Relaxed structures from a DFT study of H2O2 adsorbed on amorphous Al2O3 with 7.2 F per nm²

They can include metastable forms and reference structures, such as a clean host or a free molecule. Learned potentials proposed many of the starting structures, and made any amorphous part.

A slab (Al36F8H8O55), relaxed in r2SCAN+rVV10 with the first 52 atoms held:
107
Lattice="10.3634 0 0 -0.0736 10.699 0 0 0 28" pbc="T T F"
H 0.559 4.656 5
H 9.607 0.713 5.199
H 5.632 10.403 5.731
O 0.467 5.129 5.829
O 9.748 10.666 5.761
H 9.216 6.821 6.071
O 5.081 10.394 6.52
H 5.85 3.325 6.611
H 1.074 0.032 6.696
O 8.667 6.339 6.703
O 9.895 2.857 6.856
O 7.309 9.059 6.923
O 7.394 1.112 7.008
O 5.21 2.731 7.013
O 2.407 3.369 7.13
Al 9.449 4.684 7.081
Al 1.776 5.05 7.104
O 2.843 6.349 7.106
Al 8.641 10.293 7.097
O 1.708 0.529 7.281
Al 1.059 2.227 7.485
Al 5.694 1.061 7.626
O 7.882 4.029 7.639
O 9.609 8.793 7.656
Al 8.473 2.212 7.85
Al 5.698 9.097 7.78
Al 8.071 7.673 7.858
O 3.776 9.044 8.201
Al 3.864 3.176 8.336
O 0.419 4.942 8.326
O 9.387 0.712 8.424
Al 3.141 7.388 8.432
O 4.031 1.361 8.509
O 6.329 7.542 8.528
Al 2.936 10.63 8.5
O 5.972 10.427 8.972
Al 6.879 4.149 9.114
O 0.801 2.328 9.245
O 5.134 4.168 9.174
Al 10.305 8.272 9.16
O 1.593 7.613 9.329
O 9.011 7.104 9.36
O 7.605 2.534 9.503
O 2.728 4.054 9.619
Al 0.226 0.58 9.739
O 4.096 6.629 9.674
Al 0.954 4.024 9.782
O 1.936 10.629 9.955
O 7.274 5.504 10.122
Al 5.875 6.843 10.183
O 9.971 9.604 10.252
Al 4.009 4.947 10.604
Al 8.874 5.948 10.703
Al 5.904 10.092 10.684
O 10.063 4.614 10.875
Al 8.139 1.839 11.037
Al 1.986 7.244 11.041
O 9.813 1.253 11.238
O 6.353 8.368 11.202
O 7.033 0.551 11.479
O 2.478 5.634 11.518
O 5.216 5.71 11.643
O 0.306 7.445 11.656
Al 2.609 10.425 11.693
O 4.474 10.541 11.669
Al 10.081 9.145 11.904
O 2.768 8.531 11.979
O 8.062 3.23 12.106
O 5.264 2.451 12.337
O 2.325 1.42 12.351
O 8.623 5.922 12.52
O 0.899 10.189 12.597
Al 9.563 4.287 12.689
Al 0.467 1.211 12.763
Al 5.75 0.683 12.95
F 0.439 3.009 12.855
Al 7.058 8.431 12.934
O 8.847 8.536 12.967
Al 3.646 2.322 13.069
Al 6.681 3.138 13.224
Al 2.276 5.226 13.258
Al 9.977 6.957 13.35
Al 5.139 5.907 13.387
O 3.288 3.906 13.521
O 0.567 5.435 13.463
Al 2.774 8.133 13.722
O 6.624 9.956 13.65
O 6.489 7.026 13.813
O 3.478 6.518 13.852
O 6.196 4.616 13.998
F 4.296 1.027 14.084
O 9.527 1.186 14.09
O 6.87 1.654 14.127
F 1.069 7.877 14.153
Al 7.675 5.617 14.345
O 8.771 4.098 14.354
Al 7.946 0.314 14.513
F 3.437 9.32 14.627
F 9.015 6.746 14.864
Al 9.52 2.69 15.152
F 0.75 2.952 15.545
F 8.194 10.193 15.908
O 7.311 5.585 16.265
F 8.492 2.431 16.461
H 7.4 3.716 16.715
O 6.747 4.432 16.919
H 7.909 5.979 16.916

A slab (Al36F8H8O55), relaxed in r2SCAN+rVV10 with the first 52 atoms held:
107
Lattice="10.3634 0 0 -0.0736 10.699 0 0 0 28" pbc="T T F"
H 0.559 4.656 5
H 9.607 0.713 5.199
H 5.632 10.403 5.731
O 0.467 5.129 5.829
O 9.748 10.666 5.761
H 9.216 6.821 6.071
O 5.081 10.394 6.52
H 5.85 3.325 6.611
H 1.074 0.032 6.696
O 8.667 6.339 6.703
O 9.895 2.857 6.856
O 7.309 9.059 6.923
O 7.394 1.112 7.008
O 5.21 2.731 7.013
O 2.407 3.369 7.13
Al 9.449 4.684 7.081
Al 1.776 5.05 7.104
O 2.843 6.349 7.106
Al 8.641 10.293 7.097
O 1.708 0.529 7.281
Al 1.059 2.227 7.485
Al 5.694 1.061 7.626
O 7.882 4.029 7.639
O 9.609 8.793 7.656
Al 8.473 2.212 7.85
Al 5.698 9.097 7.78
Al 8.071 7.673 7.858
O 3.776 9.044 8.201
Al 3.864 3.176 8.336
O 0.419 4.942 8.326
O 9.387 0.712 8.424
Al 3.141 7.388 8.432
O 4.031 1.361 8.509
O 6.329 7.542 8.528
Al 2.936 10.63 8.5
O 5.972 10.427 8.972
Al 6.879 4.149 9.114
O 0.801 2.328 9.245
O 5.134 4.168 9.174
Al 10.305 8.272 9.16
O 1.593 7.613 9.329
O 9.011 7.104 9.36
O 7.605 2.534 9.503
O 2.728 4.054 9.619
Al 0.226 0.58 9.739
O 4.096 6.629 9.674
Al 0.954 4.024 9.782
O 1.936 10.629 9.955
O 7.274 5.504 10.122
Al 5.875 6.843 10.183
O 9.971 9.604 10.252
Al 4.009 4.947 10.604
Al 8.883 5.924 10.671
Al 5.929 10.087 10.676
O 10.052 4.576 10.876
Al 8.154 1.817 11.026
Al 1.955 7.343 11.032
O 9.844 1.265 11.25
O 6.386 8.38 11.199
O 2.367 5.753 11.403
O 7.113 0.483 11.493
O 5.271 5.795 11.577
O 4.507 10.544 11.649
O 0.281 7.472 11.666
Al 2.636 10.422 11.694
Al 10.048 9.156 11.913
O 2.786 8.558 12.015
O 8.125 3.189 12.124
O 2.358 1.394 12.363
O 5.448 2.36 12.392
O 3.534 4.006 12.469
O 8.638 5.885 12.5
O 0.894 10.17 12.603
Al 9.606 4.24 12.67
Al 0.499 1.184 12.769
Al 3.747 2.337 12.916
Al 7.066 8.437 12.921
Al 5.836 0.643 12.977
F 0.5 2.984 12.962
O 8.85 8.504 12.999
Al 2.324 5.137 13.074
Al 6.8 3.089 13.309
Al 5.143 5.879 13.291
O 0.589 5.385 13.422
Al 10.018 6.937 13.351
Al 2.803 8.053 13.727
O 6.654 9.928 13.705
O 3.492 6.419 13.788
O 6.491 7.002 13.766
F 4.35 0.95 14.018
O 6.19 4.603 14.003
O 9.584 1.159 14.122
Al 7.692 5.635 14.095
O 6.966 1.605 14.214
F 1.093 7.813 14.172
O 8.683 4.057 14.348
Al 8.014 0.235 14.6
F 3.492 9.16 14.716
O 3.077 2.831 14.766
F 8.973 6.635 14.849
O 2.449 4.126 14.887
Al 9.331 2.621 15.183
H 1.547 3.831 15.277
H 3.654 2.765 15.545
F 0.467 3.108 15.827
F 8.358 9.926 15.839
F 8.401 2.027 16.423

A slab (Al36F8H8O55), relaxed in r2SCAN+rVV10 with the first 52 atoms held:
107
Lattice="10.3634 0 0 -0.0736 10.699 0 0 0 28" pbc="T T F"
H 0.559 4.656 5
H 9.607 0.713 5.199
H 5.632 10.403 5.731
O 0.467 5.129 5.829
O 9.748 10.666 5.761
H 9.216 6.821 6.071
O 5.081 10.394 6.52
H 5.85 3.325 6.611
H 1.074 0.032 6.696
O 8.667 6.339 6.703
O 9.895 2.857 6.856
O 7.309 9.059 6.923
O 7.394 1.112 7.008
O 5.21 2.731 7.013
O 2.407 3.369 7.13
Al 9.449 4.684 7.081
Al 1.776 5.05 7.104
O 2.843 6.349 7.106
Al 8.641 10.293 7.097
O 1.708 0.529 7.281
Al 1.059 2.227 7.485
Al 5.694 1.061 7.626
O 7.882 4.029 7.639
O 9.609 8.793 7.656
Al 8.473 2.212 7.85
Al 5.698 9.097 7.78
Al 8.071 7.673 7.858
O 3.776 9.044 8.201
Al 3.864 3.176 8.336
O 0.419 4.942 8.326
O 9.387 0.712 8.424
Al 3.141 7.388 8.432
O 4.031 1.361 8.509
O 6.329 7.542 8.528
Al 2.936 10.63 8.5
O 5.972 10.427 8.972
Al 6.879 4.149 9.114
O 0.801 2.328 9.245
O 5.134 4.168 9.174
Al 10.305 8.272 9.16
O 1.593 7.613 9.329
O 9.011 7.104 9.36
O 7.605 2.534 9.503
O 2.728 4.054 9.619
Al 0.226 0.58 9.739
O 4.096 6.629 9.674
Al 0.954 4.024 9.782
O 1.936 10.629 9.955
O 7.274 5.504 10.122
Al 5.875 6.843 10.183
O 9.971 9.604 10.252
Al 4.009 4.947 10.604
Al 8.883 5.932 10.684
Al 5.912 10.087 10.673
O 10.066 4.59 10.897
Al 8.159 1.834 11.048
Al 1.983 7.286 11.041
O 6.349 8.369 11.193
O 9.844 1.266 11.266
O 7.024 0.565 11.468
O 2.453 5.669 11.495
O 5.208 5.699 11.647
O 4.473 10.538 11.615
O 0.301 7.449 11.672
Al 2.626 10.484 11.658
Al 10.059 9.158 11.913
O 2.764 8.565 11.994
O 8.034 3.232 12.115
O 2.342 1.475 12.284
O 5.187 2.463 12.398
O 8.606 5.894 12.499
O 0.915 10.172 12.603
Al 9.556 4.247 12.702
Al 5.73 0.692 12.909
Al 0.51 1.186 12.859
Al 7.01 8.451 12.945
O 8.81 8.498 12.941
F 0.452 3.005 13.005
Al 3.567 2.362 13.221
Al 6.63 3.13 13.233
Al 2.247 5.303 13.223
O 3.429 4.095 13.448
Al 5.012 5.831 13.394
Al 9.935 6.966 13.363
O 0.534 5.432 13.482
Al 2.665 8.2 13.729
O 6.569 9.968 13.655
O 6.411 7.002 13.757
O 3.402 6.608 13.87
F 4.291 0.881 14.018
O 9.442 1.193 14.045
O 6.808 1.649 14.116
O 6.161 4.617 14.05
Al 7.633 5.645 14.1
F 0.971 7.883 14.181
O 8.667 4.098 14.361
Al 7.888 0.338 14.625
O 1.642 0.979 14.83
F 8.885 6.683 14.847
F 3.092 9.415 14.765
H 2.308 0.255 14.902
O 2.469 2.165 14.95
Al 9.284 2.633 15.147
H 1.778 2.762 15.357
F 8.264 9.87 15.718
F 0.368 3.128 15.871
F 8.261 1.832 16.226

A slab (Al36F8H8O55), relaxed in r2SCAN+rVV10 with the first 52 atoms held:
107
Lattice="10.3634 0 0 -0.0736 10.699 0 0 0 28" pbc="T T F"
H 0.559 4.656 5
H 9.607 0.713 5.199
H 5.632 10.403 5.731
O 0.467 5.129 5.829
O 9.748 10.666 5.761
H 9.216 6.821 6.071
O 5.081 10.394 6.52
H 5.85 3.325 6.611
H 1.074 0.032 6.696
O 8.667 6.339 6.703
O 9.895 2.857 6.856
O 7.309 9.059 6.923
O 7.394 1.112 7.008
O 5.21 2.731 7.013
O 2.407 3.369 7.13
Al 9.449 4.684 7.081
Al 1.776 5.05 7.104
O 2.843 6.349 7.106
Al 8.641 10.293 7.097
O 1.708 0.529 7.281
Al 1.059 2.227 7.485
Al 5.694 1.061 7.626
O 7.882 4.029 7.639
O 9.609 8.793 7.656
Al 8.473 2.212 7.85
Al 5.698 9.097 7.78
Al 8.071 7.673 7.858
O 3.776 9.044 8.201
Al 3.864 3.176 8.336
O 0.419 4.942 8.326
O 9.387 0.712 8.424
Al 3.141 7.388 8.432
O 4.031 1.361 8.509
O 6.329 7.542 8.528
Al 2.936 10.63 8.5
O 5.972 10.427 8.972
Al 6.879 4.149 9.114
O 0.801 2.328 9.245
O 5.134 4.168 9.174
Al 10.305 8.272 9.16
O 1.593 7.613 9.329
O 9.011 7.104 9.36
O 7.605 2.534 9.503
O 2.728 4.054 9.619
Al 0.226 0.58 9.739
O 4.096 6.629 9.674
Al 0.954 4.024 9.782
O 1.936 10.629 9.955
O 7.274 5.504 10.122
Al 5.875 6.843 10.183
O 9.971 9.604 10.252
Al 4.009 4.947 10.604
Al 8.883 5.924 10.671
Al 5.929 10.087 10.676
O 10.052 4.576 10.876
Al 8.154 1.817 11.026
Al 1.955 7.343 11.032
O 9.844 1.265 11.25
O 6.385 8.38 11.199
O 2.367 5.753 11.402
O 7.113 0.483 11.493
O 5.271 5.795 11.577
O 4.506 10.544 11.649
O 0.281 7.472 11.666
Al 2.636 10.422 11.694
Al 10.048 9.156 11.913
O 2.785 8.558 12.015
O 8.125 3.189 12.124
O 2.358 1.394 12.363
O 5.448 2.36 12.392
O 3.534 4.006 12.468
O 8.638 5.885 12.5
O 0.894 10.17 12.603
Al 9.606 4.24 12.67
Al 0.498 1.183 12.769
Al 3.747 2.338 12.916
Al 7.065 8.436 12.921
Al 5.835 0.643 12.977
F 0.499 2.983 12.963
O 8.85 8.504 12.999
Al 2.324 5.137 13.074
Al 6.801 3.089 13.309
Al 5.143 5.879 13.291
O 0.589 5.385 13.421
Al 10.018 6.937 13.351
Al 2.803 8.053 13.727
O 6.653 9.927 13.704
O 3.492 6.419 13.787
O 6.491 7.002 13.765
F 4.35 0.951 14.018
O 6.19 4.603 14.003
O 9.583 1.158 14.123
Al 7.692 5.635 14.095
O 6.966 1.605 14.215
F 1.093 7.813 14.172
O 8.683 4.057 14.348
Al 8.013 0.233 14.598
F 3.492 9.159 14.716
O 3.08 2.832 14.766
F 8.973 6.636 14.849
O 2.448 4.125 14.886
Al 9.33 2.621 15.183
H 1.547 3.828 15.274
H 3.66 2.77 15.542
F 0.468 3.104 15.824
F 8.355 9.93 15.841
F 8.4 2.037 16.428
